First-principles data

CdHg3O4 (Pm-3m) was studied in PET-OMAD-S (machine-learned potential) (remark: doubtful: the cell and its end members may not have kept one structure), where its CdO–HgO mixing energy (Fm-3m endmembers as reference) equals 4.634 meV atom⁻¹.